Computed values

Within r2SCAN, ordered PbTe0.25S0.75 [Pm-3m, no. 221] (remark: doubtful: the cell and its end members may not have kept one structure) is found to have a formation energy referenced to the Fm-3m phases of PbS and PbTe of 78.50 meV per atom.